We ran r2SCAN+rVV10 on the tetragonal TaRu(101)/hexagonal WN(0001) interface and found that its work of separation is 6.16 J/m², its shortest distance across is 2.41 Å and its contact potential is -0.620 eV.
We ran r2SCAN+rVV10 on the hexagonal Hf2S(0001)/rhombohedral KHoS2(0001) interface, fit 3 and found that its shortest distance across is 3.00 Å and its interface dipole is 3.90 eV.